1. Ir growth on Ir(100) by thermal ALD with alternating pulses of Ir(C2H4)2(acac) and O3, doses: 10 Pa for 2 s then 100 Pa for 10 s, with 5 s purges, acac: acetylacetonate: a mean-field microkinetic model on rev-vdW-DF2 (worse than guessing on published processes) (remark: this model missed its lab check; the precursor already loosens a ligand as it lands; the model has no sink for the precursor's carbon, so any that stays limits growth; the precursor may go on decomposing, so the real window may end far lower; the film may be impure) ALD window start temperature (temperature scan 50 to 400 °C) 50 °C